{"formula": "Ag at the fcc Rh Σ9 (114)[1-10] symmetric tilt GB", "case": "solute coverage of one atom per 1.23 nm²", "xc": "RPBE", "remark": "the same calculation in r2SCAN missed its lab check", "energy change on moving the solute from a substitutional site in bulk Rh to the most stable segregation site [eV]": -0.74}
{"formula": "a-Al2O3 on a-InGaZnO4", "case": "O atom (bonded to 3 Al at 1.78 to 1.84 Å; 2.4 Å from the defect's centre; 5.3 Å into the amorphous Al2O3 from the other interface) at an O vacancy (charge 0; 5.1 Å into the amorphous Al2O3 from the interface) in a stack", "xc": "HSE06 ΔSCF", "remark": "atoms' shifts narrowly missed their lab check; one small model of the interface", "O 1s CLS vs. the same atom with the defect absent [eV]": 0.00}
{"formula": "W thermal ALD on W(110) with WOCl4 as the precursor and N2H4 as the co-reactant", "case": "doses: 10 Pa for 2 s then 100 Pa for 10 s, with 5 s purges", "xc": "a mean-field microkinetic model on rev-vdW-DF2 (worse than guessing on published processes)", "remark": "this model missed its lab check; saturation is unsure, as dense layers rebuild the surface; no growth of W; that may be false, as this functional puts deposition too far uphill", "net number of W atoms deposited per unit area per cycle at 400 °C [atoms/nm²]": 0.041}
{"formula": "heavily selenium-doped AlN (P63mc, 6.25% of the nitrogen replaced, 3.0×10²¹ dopant atoms/cm³)", "case": "periodic dopants in the neutral charge state, lattice vectors of the r2SCAN-relaxed undoped host, spin-orbit effects omitted", "xc": "LAK on r2SCAN geometries", "remark": "not checked against measurements; the structure may be peculiar to so small a cell", "theoretical band center of the minority-spin Se p states within the gap relative to E_VBM [eV]": 0.10, "theoretical minority-spin Se p gap-level bottom above the VBM [eV]": -0.46, "theoretical top of the minority-spin Se p level in the gap above the valence band edge [eV]": 0.55, "occupancy of the minority-spin in-gap Se p level [%]": 100, "Se weight of the minority-spin Se p gap level [%]": 33}
{"formula": "rutile TiO2", "sg": "P42/mnm", "case": "Ni on Ti's site, charge -2, spin 1, about D2h symmetry, nucleus: Ti with 6 O at 1.87 to 2.00 Å, 3.54 Å from the atom with the most spin, mean of 4 alike", "xc": "HSE06", "remark": "hardly checked against measurements for such a metal", "principal titanium-47 hyperfine parameter closest to zero [MHz]": 0.03, "intermediate-magnitude principal value of the ⁴⁷Ti hyperfine tensor [MHz]": 0.27, "principal titanium-47 hyperfine parameter of greatest magnitude [MHz]": 0.58, "core-polarization contribution to the ⁴⁷Ti isotropic hyperfine coupling [MHz]": 0.26}
{"formula": "h-boron nitride", "sg": "P6_3/mmc", "case": "Be on the B site paired with Si on the B site (BeB–SiB), at the measured lattice, charge 0, atom: Be with 3 N at 1.54 to 1.56 Å, part of the defect", "xc": "HSE06 ΔSCF on r2SCAN geometries", "remark": "such values missed their lab check, which had only other elements", "Be 1s XPS chemical shift vs. Be on the B site (q = -1) [eV]": 1.21}
{"formula": "SiI3N(C(CH3)(NCH3))(CH3) adsorbed on Co/Si-terminated CoSi2(110)", "xc": "rev-vdW-DF2", "remark": "a lower, chelated state may have been missed; some starts fell apart, so it may be short-lived", "ΔE_ZPE upon adsorption [eV]": -0.01, "q_Bader(ads) [e]": -1.15, "work function shift on adsorption at 1 adsorbate per 1.62 nm² [eV]": -0.57, "highest-frequency harmonic mode of the adsorbate [cm⁻¹]": 3022}
{"formula": "3C-gallium phosphide", "case": "Re on the Ga site (ReGa), global-minimum configuration found for each charge state", "xc": "r2SCAN", "remark": "not checked against measurements", "charge-state transition level (0/-) referenced to the VBM [eV]": 1.59, "pressure derivative of the (0/-1) level position above the valence-band maximum [meV/GPa]": -2, "shift per unit pressure of the (0/-1) trap depth measured from the conduction band edge, E_C − E_T [meV/GPa]": -18}
{"formula": "amorphous oxide with a metal composition of In:Ga:Zn = 1:2:1", "case": "Ga atom (bonded to 4 O; 3.01 Å from the defect) at an O vacancy holding one H (charge +1; as H on metal; the missing O was bonded to 2 Ga and 1 Zn; nearest metals Ga at 1.7 Å, Zn at 2.2 Å, Ga at 2.9 Å, Ga at 3.0 Å and Zn at 3.3 Å)", "xc": "r2SCAN", "remark": "not checked against measurements; a learned potential made the glass; includes a lasting rearrangement of the glass; without the cell's charged background, about 0.2 eV higher per unit of positive charge; with the core hole its sign may differ", "Ga 1s BE shift (initial state only) vs. mean Ga BE of the defect-free film [eV]": -0.23, "Ga 1s binding energy shift in the initial-state approximation, relative to the same atom without the defect [eV]": -0.06}
{"formula": "one Ni adatom at the A step of Pt(111), the step with a square microfacet", "xc": "r2SCAN+rVV10", "remark": "the slab's magnetism may be an artefact", "ΔE(terrace → step foot) [eV]": -0.881}
{"formula": "reaction MeCpH* → (MeCp)* + H* on Al-terminated D023-ZrAl3(110)", "case": "MeCpH: 1-methylcyclopentadiene", "xc": "harmonic transition-state theory on r2SCAN+rVV10//rev-vdW-DF2", "remark": "the same calculation in rev-vdW-DF2 missed its lab check on barriers", "decadic logarithm of the forward rate coefficient in s⁻¹ at 200 °C": 6.4, "decadic logarithm of the forward rate coefficient in s⁻¹ at 300 °C": 7.8, "decadic logarithm of the forward rate coefficient in s⁻¹ at 400 °C": 8.8, "log10 of the reverse rate constant in s⁻¹ at 300 °C, per site at unit coverages": 2.1, "log10 of the reactive sticking probability at 300 °C": -0.6}
{"formula": "wurtzite gallium nitride", "sg": "P6_3mc", "case": "Li on the Ga site paired with Sc on the Ga site (LiGa–ScGa), M_tot = 2 μ_B at q = 0, M_tot = 1 μ_B at q = -1", "xc": "DD-r2SCAN", "remark": "the spin is unsure", "charge-state transition level (0/-) referenced to the VBM [eV]": 0.90, "charge-state transition level (0/-) under the CBM [eV]": 2.79}